reactant complex of the gas-phase protolysis SiF(CH3)2(N(CH3)2) + HF → SiF2(CH3)(N(CH3)2) + CH4, total electron spin 0; ωB97X-D3(BJ); H-C bond distance (bond that forms during the reaction) 3.15 Å; MBO(H–C) for the bond formed during the reaction 0.00
gas-phase protonolysis TS for In(CH3)3 + HBr → In(CH3)2Br + CH4, along the singlet reaction coordinate; ωB97X-D3(BJ); d(H–C) of the forming bond 1.67 Å; Mayer bond order of the incipient H···C bond 0.22
transition state of the gas-phase protolysis Mo(CH2CHCH2)Cp(CO)2 + H2O2 → Mo(OOH)Cp(CO)2 + CH3CHCH2, along the singlet reaction coordinate; ωB97X-D3(BJ); d(H–C) of the forming bond 1.37 Å; Mayer bond order of the incipient H···C bond 0.54
product complex of the gas-phase protolysis Ru(MeCp)2 + CH3OH → Ru(CH3O)(MeCp) + MeCpH, singlet; MeCpH: 1-methylcyclopentadiene; ωB97X-D3(BJ); H-C bond distance (bond that forms during the reaction) 1.10 Å; MBO(H–C) for the bond formed during the reaction 0.93